Computed values

| formula | symmetry | case | method | remark | result |
|---|---|---|---|---|---|
| Ta$_{7}$V$_{6}$ (10$\bar{1}$1) | R$\bar{3}$m, rhombohedral | 8.6 Å film | HSE | - | work function 4.09 eV |
| Al$_{2}$NbNi | I$\bar{4}$m2, tetragonal | - | LDA | - | calculated band gap 0.00 eV |
| Al$_{2}$GaN$_{3}$ | P31m, trigonal | neutral missing nitrogen atom (VN) (next to 4 Al), 36-atom cell, from the pure elements | SevenNet-l3i5 (machine-learned potential) | - | energy of formation 6.47 eV |
| Cd$_{2}$S$_{3}$Zn | Pmn2$_{1}$, orthorhombic | - | r²SCAN | - | enthalpy of formation -0.87 eV atom⁻¹ |
| CHfN$_{6}$Ti$_{6}$ | R3m, rhombohedral | oxygen atom occupying a nitrogen lattice site (ON) (site 6 of 6), 16.7% O | r²SCAN | - | a-axis lattice constant 3.052 angstrom; lattice parameter c 51.91 angstrom; average nearest-neighbor distance at the 6-coordinate dopant site 2.214 angstrom; ΔV$_{atom}$/V$_{atom}$ 0.700 % |
| HfK$_{2}$O$_{6}$Ta | Fm$\bar{3}$m, cubic | neutral nitrogen in an interstitial position (N$_\text{i}$), 40-atom cell, from the pure elements | OFR2 | doubtful: it includes the strain energy of another functional's geometry | energy of formation 1.11 eV |
| TiVNi2Si2Ge2 | Fmmm | - | r²SCAN | - | D$_{calc}$ 6.715 g/cm³; nearest-neighbor distance averaged over all atoms 2.523 angstrom; a-axis lattice constant 6.939 angstrom; b 7.328 angstrom; lattice parameter c 8.123 angstrom; average distance d$_{avg}$ from Si to the 12 nearest atoms 2.643 angstrom |
| Hf$_{4}$N$_{4}$Ta (101) | I4/m, tetragonal | 11.4 Å film | N12 | doubtful: it includes the strain energy of another functional's geometry | surface energy per unit area 2.62 J m-2 |
| CaMgAl4 | F-43m | - | r2SCAN+rVV10 | - | enthalpy of formation -0.17 eV atom⁻¹ |
| ZrSe2 | Pca21 | - | GGA-PBEsol | - | hole effective mass m$_{h}$* harmonically averaged over directions 0.267 m_0 |
| N$_{2}$OZr$_{6}$ (001) | Pnnm, orthorhombic | 9.7 Å film | HISS | - | electronic DOS in a window of about ±0.2 eV centered on the Fermi energy 0.503 states/eV per atom |
| Sr2PbO4-type Cd$_{2}$O$_{4}$Sn | - | cobalt atom occupying a tin lattice site (CoSn), 1 in 4 | HSE | - | calculated largest eigenvalue gap in the neighborhood of the Fermi level 2.232 eV; calculated gap between the highest occupied and lowest unoccupied levels 2.232 eV; total spin magnetic moment of the cell 1 μ_B; largest atomic spin magnetic moment 1.129 μ_B |